Simulation summary

## Pt(111)-(2×2)-O (θ = 1/4, fcc sites), C atom (in C9H15Pt; bonded to 3 H and Pt; 5.1 Å above the adsorbate-free surface's top heavy atom) of the adsorbed product of the step Pt(MeCp)Me3 → C9H15Pt* + H* (Pt(MeCp)Me3 dissociates at a C-H bond of the ring's methyl), coverage 0.94 per nm²
r²SCAN+rVV10 results
remark: the program warned about the relaxation's electronic state; the product may have lower forms
bond length C-H: 1.09 Å
bond length C-Pt: 2.05 Å

## amorphous Al$_{2}$O$_{3}$ with 7.2 OH groups/nm², C atom (bonded to H and 2 C, and to Al of the surface) of adsorbed MgCp2 (with a ligand detached from its metal), coverage 0.90 per nm²
r²SCAN+rVV10 results
remark: one small patch, and a learned potential made the glass; the surface is metastable, as it has a lower form; partly dissociated, with a bond stretched by over 18%; a bond of the surface opens
bond length C-H: 1.09 Å
shortest bond length C-C: 1.45 Å
longest bond length C-C: 1.46 Å
bond length C-Al (to the surface): 2.08 Å
height above the adsorbate-free surface's top heavy atom: 0.3 Å

## (111)-oriented TiN with one NH on every N site of the next growth layer, C atom (in CH3O3S, which has no bond to the surface; bonded to 3 H and S) of reacted MeSO3H (split into CH3O3S (with no bond to the surface) and H (on N)), coverage 1.08 per nm²
r²SCAN+rVV10 results
remark: an idealized termination; other products may be lower
bond length C-H: 1.09 Å
bond length C-S: 1.77 Å
height above the adsorbate-free surface's top heavy atom: 4.8 Å

## bare cubic TaN(100), distorted, C atom (in CH3O; bonded to 3 H and O) of reacted SiMe3(OMe) (split into C3H9Si (on N) and CH3O (on Ta)), coverage 0.65 per nm²
r²SCAN+rVV10 results
remark: the thin slab distorts; the surface is metastable, as it has a lower form; other products may be lower
bond length C-H: 1.10 Å
bond length C-O: 1.39 Å
height above the adsorbate-free surface's top heavy atom: 2.3 Å

## Cl:Si$_{0.5}$Ge$_{0.5}$(100)-(2×1) with both atoms of every dimer singly Cl-terminated, C atom (in C4H10AlO; bonded to 3 H and C; one of 2 alike) of reacted AlMe2(OiPr) (split into C4H10AlClO (with Cl from the slab, with no bond to the surface) and CH3 (on Ge)), coverage 0.82 per nm²
r²SCAN+rVV10 results
remark: one random arrangement of the alloy; other products may be lower
bond length C-H: 1.09 Å
bond length C-C: 1.52 Å
height above the adsorbate-free surface's top heavy atom: 3.0 Å

## OH/H-terminated Ge(100)-(2×1) (one of each per dimer, all OH on the same side of the dimer row), C atom (in C5H2F6O2; bonded to H and 2 C) of reacted hexafluoroacetylacetone (enol) (turned into C5H3F6O3 (with OH from the slab, on Ge)), coverage 0.78 per nm²
r²SCAN+rVV10 results
remark: other products may be lower
bond length C-H: 1.08 Å
shortest bond length C-C: 1.33 Å
longest bond length C-C: 1.50 Å
height above the adsorbate-free surface's top heavy atom: 1.9 Å

## α-cristobalite SiO$_{2}$(101) slab carrying 4.9 OCH$_{3}$ per nm² of surface, surface C atom (bonded to 3 H, and to Br of the adsorbate; 0.4 Å above the adsorbate-free surface's top heavy atom) beside reacted HBr (split into CH3Br (with CH3 from the slab, with no bond to the surface) and H (on O)), coverage 0.61 per nm²
r²SCAN+rVV10 results
remark: other products may be lower
bond length C-H: 1.08 Å
bond length C-Br (to the adsorbate): 1.96 Å

## (2×2)-O/Ru(0001) (0.25 ML, hcp hollow), C atom (bonded to 3 H and C; 2.6 Å above the adsorbate-free surface's top heavy atom; one of 2 alike) of intact adsorbed SiH2(NEt2)2, coverage 0.57 per nm²
r²SCAN+rVV10 results
remark: partly dissociated, with a bond stretched by over 18%; at best metastable, as a reacted form is lower; a bond of the surface opens
bond length C-H: 1.09 Å
bond length C-C: 1.52 Å

## OH/H$_{2}$O-terminated GaN(0001) (3:1, one adsorbate on each top Ga atom), C atom (in C5H16NSi, which has no bond to the surface; bonded to 3 H and Si; C-Si 1.87 Å) of reacted SiMe3(NMe2) (turned into C5H16NSi (with H from the slab, with no bond to the surface)), coverage 0.95 per nm²
r²SCAN+rVV10 results
remark: the slab has an unscreened polarization field; the surface is metastable, as it has a lower form; other products may be lower
bond length C-H: 1.09 Å
height above the adsorbate-free surface's top heavy atom: 5.1 Å

## OH/H-terminated Si(100)-(2×1) (one of each per dimer, all OH on the same side of the dimer row), C atom (in a molecule with no bond to the surface; bonded to H and 2 C; one of 4 alike) of intact adsorbed benzotriazole, coverage 0.85 per nm²
r²SCAN+rVV10 results
remark: the surface is metastable, as it has a lower form
bond length C-H: 1.08 Å
shortest bond length C-C: 1.38 Å
longest bond length C-C: 1.41 Å
height above the adsorbate-free surface's top heavy atom: 2.6 Å

## hydroxylated monoclinic ZrO$_{2}$(001) surface (7.5 bridging OH/nm²), C atom (in C4H10Al; bonded to 2 H, C and Al; one of 2 alike) of the adsorbed product of the step O-H* + AlEt3 → O-AlEt2* + C2H6, coverage 0.93 per nm²
r²SCAN+rVV10 results
remark: the product may have lower forms
bond length C-H: 1.10 Å
bond length C-C: 1.54 Å
bond length C-Al: 1.98 Å
height above the adsorbate-free surface's top heavy atom: 2.4 Å

## amorphous Ta$_{2}$O$_{5}$ with 4.7 OH groups/nm², C atom (in C9H21O3Ti; bonded to 3 H and C; one of 6 alike) of the adsorbed product of the step O-H* + Ti(OiPr)4 → O-Ti(OiPr)3* + iPrOH, coverage 0.79 per nm²
r²SCAN+rVV10 results
remark: one small patch, and a learned potential made the glass; the surface is metastable, as it has a lower form; the product may have lower forms
bond length C-H: 1.09 Å
bond length C-C: 1.52 Å
height above the adsorbate-free surface's top heavy atom: 1.7 Å

## bare RuAl(110), C atom (bonded to H, 2 C and Co; one of 4 alike) of intact adsorbed CoCp2, coverage 1.00 per nm²
r²SCAN+rVV10 results
remark: partly dissociated, with a bond stretched by over 18%; may be in another magnetic state; at best metastable, as a reacted form is lower
bond length C-H: 1.08 Å
shortest bond length C-C: 1.42 Å
longest bond length C-C: 1.46 Å
bond length C-Co: 2.15 Å
height above the adsorbate-free surface's top heavy atom: 3.2 Å

## clean m-HfO$_{2}$($\bar{1}$11), C atom (bonded to H, C and 2 Co) of intact adsorbed dicobalt hexacarbonyl tert-butylacetylene, coverage 0.76 per nm²
r²SCAN+rVV10 results
remark: at best metastable, as a reacted form is lower
bond length C-H: 1.08 Å
bond length C-C: 1.34 Å
shortest bond length C-Co: 1.91 Å
longest bond length C-Co: 2.02 Å
height above the adsorbate-free surface's top heavy atom: 4.3 Å

## pristine Cu(100), C atom (bonded to H and 2 O) of intact adsorbed HCOOH, coverage 0.99 per nm²
r²SCAN+rVV10 results
bond length C-H: 1.09 Å
shortest bond length C-O: 1.22 Å
longest bond length C-O: 1.31 Å
height above the adsorbate-free surface's top heavy atom: 3.1 Å

## NH$_{2}$- and NH-covered beta-phase Si$_{3}$N$_{4}$(0001) (6.0 and 6.0 per nm², respectively), C atom (in a molecule with no bond to the surface; bonded to 2 H, N and C) of intact adsorbed (3-aminopropyl)triethoxysilane, coverage 0.67 per nm²
r²SCAN+rVV10 results
bond length C-H: 1.10 Å
bond length C-N: 1.46 Å
bond length C-C: 1.53 Å
height above the adsorbate-free surface's top heavy atom: 2.8 Å

## O(2×1)/Mo(110) with threefold-hollow adsorption at θ_O = 0.5, C atom (in C3H8N; bonded to 2 H, N and C) of reacted Hf(NEtMe)4 (split into C9H24HfN3 (on Mo and O) and C3H8N (on Mo)), coverage 0.55 per nm²
r²SCAN+rVV10 results
remark: other products may be lower
bond length C-H: 1.10 Å
bond length C-N: 1.48 Å
bond length C-C: 1.52 Å
height above the adsorbate-free surface's top heavy atom: 1.7 Å

## amorphous InGaZnO$_{4}$ with 6.9 OH groups/nm², C atom (in C6H17HfN2O; bonded to 3 H and N; C-N 1.47 Å) of the adsorbed product of the step O-Hf(NEtMe)3* + H2O → O-Hf(NEtMe)2(OH)* + HNEtMe (earlier: Hf(NEtMe)4 binds at O-H and loses NEtMe as HNEtMe), coverage 0.86 per nm²
r²SCAN+rVV10 results
remark: one small patch, and a learned potential made the glass; the surface is metastable, as it has a lower form; the product may have lower forms
bond length C-H: 1.09 Å
height above the adsorbate-free surface's top heavy atom: 1.5 Å

## clean (100) surface of MgO, C atom (bonded to 3 H and C; one of 4 alike) of intact adsorbed Si(OEt)4, coverage 0.71 per nm²
r²SCAN+rVV10 results
bond length C-H: 1.09 Å
bond length C-C: 1.51 Å
height above the adsorbate-free surface's top heavy atom: 3.4 Å